ωB97M-V/C-PCM//B3LYP-D4 gives the breaking of the Si-O bond in a cluster model of SiO2, Si(OH)3-OSi(OH)3, on reaction with HF in the aqueous phase (associative pathway, 2 additional explicit waters, etchant concentration 1 mol/L) (remark: this method missed its lab check; in ωB97M-V/SMD it lies below a neighboring minimum, so is no barrier from that side) a relative Gibbs energy of TS2 (hydrogen transfer, 25 °C, separated reactants as zero) of 43.5 kJ mol⁻¹.